Computed values

Task: estimate the WC result for orthorhombic ordered Mo0.75W0.25Pt [Fmm2, No. 42] (remark: doubtful: it includes the strain energy of another functional's geometry).
Answer: ΔH_mix relative to MoPt (Pmma) and WPt (Pmma) -2.768 meV atom⁻¹

Q: What does AM05 give for orthorhombic ordered Mo0.25W0.75Pt [Fmm2, No. 42] (remark: doubtful: it includes the strain energy of another functional's geometry)?
A: The ΔH_mix relative to MoPt (Pmma) and WPt (Pmma) is -2.702 meV atom⁻¹.